Simulation summary

L12 Mn3Pt in Pm-3m by r²SCAN → magnetic moment per atom 3.07 μB per atom
rhombohedral Cd$_{3}$Mg$_{2}$SSe$_{4}$ in R3m by HISS → mean atomic volume 26.9 Å^3/atom
monoclinic In$_{4}$Al$_{3}$P$_{6}$Sb in Cm, under +4.5% shear between [001] and [010] by GW (G0W0@PBEsol) → calculated energy gap 1.61 eV
SrSiO3 in Pm-3m, -0.8% uniaxial strain along [110] by GGA-PBEsol → calculated energy gap 2.92 eV
tetragonal ZnIn$_{2}$Se$_{4}$ in P$\bar{4}$2m, (001)-plane biaxial strain: +2%, cell clamped out of plane by LDA → calculated energy gap 0.79 eV [expt.: unstrained ZnIn2Se4 (phase not stated): band gap = 1.82 eV (single crystal, photoelectric measurements)]
WNbC2 in Pmm2 by HSE06 → DOS within ~0.2 eV of E$_{F}$ 0.485 states/eV per atom, mean carrier speed at the Fermi energy 4.387 10⁵ m/s
TaWS2Se2 in P3m1, +3% biaxial strain in the (0001) plane, other dimensions held by HSE06+D3(BJ) → calculated energy gap 0.00 eV
orthorhombic Na$_{2}$GeCl$_{4}$ in Cmmm by r²SCAN → directionally averaged hole effective mass (harmonic mean) 2.151 mₑ, ω$_{max}$(Γ) of the simulation cell 222.3 cm-1